1. GeNiPdSi (space group Pmn2<sub>1</sub>, No. 31): DFT (PBE) (remark: doubtful) density of states within about 0.2 eV of the Fermi level 0.285 states/eV per atom